Calculated properties

WVC2 (space group Pmm2), biaxially strained by -0.75% in the (100) plane | vdW-DF-C09 | density of states within about 0.2 eV of the Fermi energy 0.708 states/eV per atom | average band velocity magnitude at EF 3.121 10⁵ m/s | E(ε) − E(0) 2.296 meV/atom | average in-plane stress (tensile positive) -5.461 GPa
AgNiAsCl (space group R3m) | DFT-PBEsol | mean atomic volume 18 A^3/atom
Li2BiVO6 (space group R3), with the lattice vectors of Li2BiNbO6 | PBE0 | calculated band gap 2.9 eV
PtFeNi2 (space group R3m) | EAM (force field) | compression modulus 168 GPa